DFT results

We ran DFT (PBEsol) on Ti2Co3Ir in Pmn21 (remark: doubtful: the cell and its end members may not have kept one structure) and found that its excess enthalpy over a mechanical mixture of Pnma TiIr2 and Pnma TiCo2 is -14.94 meV/atom.